Within PBEsol, a (1 1 0)-oriented BaCuAs surface in I4_1md (thickness t = 7.8 Å) is found to have a surface energy σ of 0.66 J m-2.

a (11-20)-oriented CoCu surface in R-3m (thickness t = 6.2 Å) was studied in r²SCAN+rVV10, where its surface energy σ equals 2.50 J m-2.

Within r2SCAN, the (001) surface of AgSbS2 in P2/c (10.8 Å film) is found to have a surface energy σ of 0.19 J m-2.

Within r²SCAN+SOC, a (1 1 0)-oriented ordered Nb2W0.5Mo2.5 surface in P4/mmm (thickness t = 4.5 Å) (remark: doubtful: it includes the strain energy of another functional's geometry) is found to have a surface energy σ of 2.86 J m-2.

a (11-20)-oriented CdInSbS surface in R3m (thickness t = 6.6 Å) was studied in TM (remark: doubtful: it includes the strain energy of another functional's geometry), where its surface energy σ equals 0.38 J m-2.

a (1 1 0)-oriented B2 potassium fluoride surface (thickness t = 9.0 Å) was studied in LDA (remark: doubtful: it includes the strain energy of another functional's geometry), where its surface energy σ equals 0.45 J m-2.

a (0 1 0)-oriented Ge4S2SeTe surface in P2_1/m (thickness t = 3.9 Å) was studied in PBEsol, where its surface energy σ equals 0.22 J m-2.

Within PET-MAD-S 1.6 (machine-learned potential), a (11-20)-oriented V4AuAsN2 surface in P-6m2 (thickness t = 6.0 Å) is found to have a surface energy σ of 1.81 J m-2.

Within PET-OMAD-S (machine-learned potential), a (1 1 0)-oriented Pd2In surface in C2/m (thickness t = 14.7 Å) is found to have a surface energy σ of 1.52 J m-2.

Within PBEsol, a (1 1 0)-oriented L21 TiCo2Al surface (thickness t = 6.1 Å) is found to have a surface energy σ of 2.42 J m-2.

a (1 0 0)-oriented PtAu surface in Cmmm (thickness t = 5.6 Å) was studied in HSE06 (remark: doubtful: it includes the strain energy of another functional's geometry), where its surface energy σ equals 1.79 J m-2.

a (1 0 0)-oriented Hf2Ga2Al surface in Fdd2 (thickness t = 11.6 Å) was studied in r2SCAN, where its surface energy σ equals 1.77 J m-2.

a (10-10)-oriented ScNb2B6 surface in P6/mmm (thickness t = 9.3 Å) was studied in r²SCAN+D3(BJ), where its surface energy σ equals 4.15 J m-2.

a (1 1 0)-oriented MoAl4 surface in I4/m (thickness t = 9.3 Å) was studied in r2SCAN, where its surface energy σ equals 1.74 J m-2.

Within mBEEF, the (010) surface of La2IrPd in Amm2 (5.9 Å film) (remark: doubtful: it includes the strain energy of another functional's geometry) is found to have a surface energy σ of 1.08 J m-2.

a (1 0 0)-oriented YNbAsO surface in P4/nmm (thickness t = 5.9 Å) was studied in HISS (remark: doubtful: it includes the strain energy of another functional's geometry), where its surface energy σ equals 1.73 J m-2.

Within PET-OMat-S (machine-learned potential), the (10-10) surface of Ga3N2P in P31m (5.1 Å film) is found to have a surface energy σ of 0.76 J m-2.

Within PBEsol, a (11-20)-oriented MgYPt2Si2 surface in P-3m1 (thickness t = 6.3 Å) is found to have a surface energy σ of 1.60 J m-2.

a (0 1 0)-oriented Ca3YHf2As6 surface in C2/m (thickness t = 11.9 Å) was studied in HSEsol (remark: doubtful: it includes the strain energy of another functional's geometry), where its surface energy σ equals 1.21 J m-2.

a (1 0 0)-oriented Rb2MnHgCl6 surface in Fm-3m (thickness t = 10.8 Å) was studied in r2SCAN (remark: not the ground state), where its surface energy σ equals 0.26 J m-2.

Within LDA, a (1 0 0)-oriented BZrN2Cl surface in I-4m2 (thickness t = 5.9 Å) (remark: doubtful: it includes the strain energy of another functional's geometry) is found to have a surface energy σ of 0.96 J m-2.

a (1 0 0)-oriented CuZn2Al surface in Pmmn (thickness t = 8.6 Å) was studied in HISS (remark: doubtful: it includes the strain energy of another functional's geometry), where its surface energy σ equals 0.69 J m-2.

a (1 1 0)-oriented SrCaAg surface in C2/m (thickness t = 8.1 Å) was studied in HSE06 (remark: doubtful: it includes the strain energy of another functional's geometry), where its surface energy σ equals 0.56 J m-2.

Within r2SCAN, a (1 0 0)-oriented Rb2PBr5 surface in I4mm (thickness t = 7.7 Å) is found to have a surface energy σ of 0.09 J m-2.

Within PET-MAD-S 1.6 (machine-learned potential), a (11-20)-oriented ScZr2Rh4Zn surface in R-3m (thickness t = 4.5 Å) is found to have a surface energy σ of 1.71 J m-2.

a (0 1 0)-oriented K2BeO2 surface in P2_1/c (thickness t = 8.6 Å) was studied in r2SCAN, where its surface energy σ equals 0.47 J m-2.

Within HSE06, the (100) surface of LuCuO3 in Pnma (9.1 Å film) is found to have a surface energy σ of 1.03 J m-2.

Within r2SCAN, a (1 1 0)-oriented RuPtP surface in F-43m (thickness t = 3.9 Å) is found to have a surface energy σ of 1.91 J m-2.

Within vdW-DF3-opt2, a (1 0 0)-oriented ordered Si1.5Ge0.5C surface in Pmn2_1 (thickness t = 9.3 Å) (remark: doubtful: it includes the strain energy of another functional's geometry) is found to have a surface energy σ of 1.74 J m-2.

a (0 1 0)-oriented copper germanium sulphide surface in Fdd2 (thickness t = 16.7 Å) was studied in PBEsol, where its surface energy σ equals 0.48 J m-2.

Within r²SCAN+rVV10, the (100) surface of orthorhombic LuFeO3 in Pnma (5.5 Å film) (remark: doubtful: it includes the strain energy of another functional's geometry) is found to have a surface energy σ of 1.56 J m-2.

The (010) surface of In3AlN2As2 in Cm (7.3 Å film) was studied in r2SCAN, where its surface energy σ equals 0.39 J m-2.